transition-state theory on rev-vdW-DF2//r²SCAN+rVV10 predicts that the reaction [C2H2N3]* + Ru(EtCp)2 → EtCp* + [C2H2N3]Ru(EtCp) (Ru(EtCp)2 = bis(ethylcyclopentadienyl)ruthenium) at a full inhibitor layer of 1,2,4-triazole (bound by triazole + OH* → C2H2N3* + H2O; 3.4 per nm²) on a-SiO₂ slab with 4.1 surface OH per nm² (1.45 nm² supercell, gas pressure 10 Pa) (remark: not checked against measurements; a higher saddle may lie on the way; from a constrained structure, not a true saddle; one patch of a glass that a learned potential made; the by-product is still bonded; the slab has a lower form; with estimated vibrations) has a log kb (base 10, backward reaction, s⁻¹) at 250 °C of 1.4.
DFT (LDA) predicts that the tetragonal P42/nmc phase of ZrO₂ with La (12.5% of cation sites) and Ce (6.25% of cation sites), charge-balanced by vacancies on 3.12% of the O sublattice (fully relaxed, single Zr₂₆La₄Ce₂O₆₂ SQS) (remark: not checked against measurements; the tetragonal cell is distorted, and is tetragonal only on average) has a smallest of the three pseudocubic lattice parameters of 5.124 Å, a median of the three pseudocubic lattice parameters of 5.153 Å and a longest pseudocubic lattice constant of 5.158 Å.
DFT-PBEsol gives NaCl-type ZnO with Mg substituting 58.3% of the cations (fully relaxed, single Mg₂₈Zn₂₀O₄₈ SQS) (remark: the same calculation in r2SCAN+rVV10 missed its lab check) a total energy difference with respect to the wurtzite phase of -42.2 meV per formula unit.
ωB97X-D3(BJ) gives gaseous SH⁺ (triplet, cation of: sulfanyl radical) a zero-point energy correction of 0.161 eV and a harmonic frequency of 2599 cm-1.